Simulation summary

Calculations on Y5Pd2Tl (P4/mmm) with r2SCAN meta-GGA yield a ρ_calc of 6.93 g cm⁻³, a decomposition energy ΔEd (compound minus competing phases) of 78 meV per atom, a cohesive energy (E_coh) of 4.41 eV/atom and a density of states at the Fermi level of 0.57 per eV per atom.